DFT results

| Formula | Case | Method | Remark | Result |
|---|---|---|---|---|
| the reaction CCHOH* → CCHO* + H* on Ru(0001) | - | optB88-vdW//rev-vdW-DF2 | the same calculation in rev-vdW-DF2 missed its lab check | barrier height from the adsorbed reactant to the transition state 0.74 eV |
| amorphous InZnO_x (In/Zn = 1/1) | Zn atom (bonded to 5 O; 3.93 Å from the defect) at an O vacancy (charge +2; the missing O was bonded to 1 In and 3 Zn; nearest metals Zn at 1.9 Å, In at 2.1 Å, Zn at 2.2 Å, Zn at 3.1 Å and Zn at 3.2 Å) | HSE06 on r²SCAN geometries | such values missed their lab check; a learned potential made the glass | ⁶⁷Zn quadrupole coupling constant (C_Q) 21.3 MHz |
| Si(100)-(2×1):H with one H per dimer atom | etch step (*Si)2(*SiH)SnF + HF(g) → (*Si)(*SiH)SnF2 + *SiH (HF breaking the Sn-Si back bond; Sn in place of the reacting Si atom), 1.18 nm² cell | r²SCAN+rVV10 | - | new Sn-F bond length in the product 1.94 Å; new Si-H bond length in the product 1.49 Å |
| amorphous GaZnO_x (Ga/Zn = 1/1) | Ga atom (bonded to 4 O; 3.15 Å from the defect) at an O vacancy (charge +2; the missing O was bonded to 1 Ga and 3 Zn; nearest metals Zn at 2.0 Å, Zn at 2.3 Å, Zn at 2.5 Å, Ga at 3.2 Å and Ga at 3.2 Å) | LAK on r²SCAN geometries | such values missed their lab check; a learned potential made the glass; includes a lasting rearrangement of the glass; the sign means little, as η is near 1 | ⁷¹Ga quadrupole coupling constant (C_Q) 17.4 MHz |
| InGaZnO₄ (amorphous) | In atom (bonded to 5 O and 1 H; to 6 O without the defect; 2.21 Å from the defect) at an O vacancy holding two H (charge +2; as one H on metal and a hydroxyl; the missing O was bonded to 1 In and 2 Ga; nearest metals Ga at 1.9 Å, Ga at 2.1 Å, In at 2.3 Å, Zn at 2.9 Å and Zn at 3.1 Å) | LAK on r²SCAN geometries | such values missed their lab check, which had only other elements; a learned potential made the glass; includes a lasting rearrangement of the glass; the sign means little, as η is near 1 | ¹¹⁵In quadrupole coupling C_Q (eQV_zz/h) -224 MHz |
| the (22-43) twin boundary in WC-type WC | - | RPBE | not checked against measurements | separation energy 3.73 J m⁻² |
| hydroxylated monoclinic HfO₂(001) with a bridging OH coverage of 7.6 per nm², in which 7.6 OH per nm² have been replaced by Br | 1.05 nm² cell | HSE06//r²SCAN+rVV10 | - | vacuum level shift relative to the unmodified surface, referenced to the electrostatic potential deep in the slab 1.24 eV |
| isolated system of one neutral technetium atom and one neutral lanthanum atom | lowest electronic state found, classical scattering by the repulsive part of the potential, by centre-of-mass energy | scalar-relativistic r²SCAN | not checked against measurements | momentum-transport cross section for collisions at 100 eV 5.00 Å²; momentum-transport cross section for collisions at 300 eV 3.41 Å²; momentum-transport cross section for collisions at 1000 eV 1.96 Å²; momentum-transport cross section for collisions at 3000 eV 1.07 Å² |